Calculated properties

Q: What does PW6B95-D3(BJ)//ωB97X-D3(BJ) give for the gas-phase reaction Hf(CH3)2Cp2 + C6H5OH → Hf(OC6H5)(CH3)2Cp + CpH (second reactant: a molecular model of a phenolic hydroxyl; surface modeled: an oxidised carbon mask, or a resist) (remark: not checked against measurements)?
A: The reaction enthalpy at 298 K is 16.3 kJ/mol.